First-principles data

compound; symmetry; theory; total magnetic moment per atom [Bohr magnetons per atom]
Mn₂Pd₅Al; Pbam, orthorhombic; r2SCAN; 1.17
KBa₇Hf₄Ta₄O₂₄; P-43m, cubic; r2SCAN; 0.00
Na₃VO₄; P-1, triclinic; r2SCAN; 0.00
Li₂Ni₅H₃; I4/mmm, tetragonal; r2SCAN; 0.00
AgHgTeI; P212121; r²SCAN+rVV10; 0.00
Na₄Li₃Ba₈AgTe₈F₈; P-42m, tetragonal; r²SCAN+rVV10; 0.00
ZrTiNb₂N₅; Cm, monoclinic; r2SCAN; 0.00
Be₁₈Hf₁₈TiTe₁₈; Pmm2, orthorhombic; r²SCAN+rVV10; 0.00